Calculated properties

With r2SCAN+rVV10, we obtain for an unsupported 3-cation-layer HfO$_{2}$ (100) slab cleaved from the antipolar Pbca phase (indexed on a 10.0 × 5.2 × 5.0 Å cell, bare) (remark: not checked against measurements; it may have no barrier to the lower form; only metastable) a ⟨d$_{bond}$⟩ in cation layer 1 from the higher-E$_{vac}$ face of 2.006 Å, a ⟨d$_{bond}$⟩ in cation layer 2 from the higher-E$_{vac}$ face of 2.124 Å and a ⟨d$_{bond}$⟩ in cation layer 3 from the higher-E$_{vac}$ face of 2.071 Å.
With r2SCAN+rVV10, we obtain for a free-standing (110) slab of tetragonal (P42/nmc) ZrO$_{2}$ with 7 cation layers (indexed on a 3.6 × 3.6 × 5.2 Å cell, bare) (remark: not checked against measurements; it may have no barrier to the lower form; only metastable) an average bond length in cation layer 1 from the surface (averaged over both surfaces) of 2.082 Å, an average bond length in cation layer 2 from the surface (averaged over both surfaces) of 2.154 Å, an average bond length in cation layer 3 from the surface (averaged over both surfaces) of 2.161 Å and an average bond length in cation layer 4 from the surface (averaged over both surfaces) of 2.154 Å.
With r2SCAN+rVV10, we obtain for a substrate-free Hf$_{0.5}$Zr$_{0.5}$O$_{2}$ film 8 cation layers thick, cut parallel to the ($\bar{1}$01) plane of the monoclinic P21/c crystal (Hf and Zr in alternate planes, at +3% biaxial strain, bare) (remark: not checked against measurements) an average bond length in cation layer 1 from the surface (averaged over both surfaces) of 2.048 Å, an average bond length in cation layer 2 from the surface (averaged over both surfaces) of 2.149 Å, an average bond length in cation layer 3 from the surface (averaged over both surfaces) of 2.181 Å and an average bond length in cation layer 4 from the surface (averaged over both surfaces) of 2.151 Å.